Computed values

At the DFT-r2SCAN level, an In atom (bonded to 5 O; 2.68 Å from the defect) at interstitial H (charge +1; as a hydroxyl; nearest metals Zn at 2.5 Å, In at 2.7 Å, In at 2.8 Å, In at 3.2 Å and In at 3.2 Å) in amorphous In-Ga-Zn-O (In:Ga:Zn = 2:1:1) (remark: such values missed their lab check, which had only other elements; a learned potential made the glass) shows a quadrupole coupling C_Q of ¹¹⁵In of -179 MHz and a field-gradient asymmetry η of 0.51.
At the RPBE level, N_i diffusion in Ta (Im-3m) (path: the lowest for long-range travel) (remark: the same calculation in PBEsol missed its lab check) shows a migration volume (positive if pressure raises the barrier) of 2.9 Å³, a slope of the migration barrier with tensile biaxial strain in the (110) plane (minimum over orientations) of -45 meV/%, a slope of the migration barrier with tensile biaxial strain in the (110) plane (maximum over orientations) of -9 meV/%, a slope of the migration barrier with tensile strain under uniaxial stress along [100] (minimum over orientations) of -25 meV/% and a slope of the migration barrier with tensile strain under uniaxial stress along [100] (maximum over orientations) of 25 meV/%.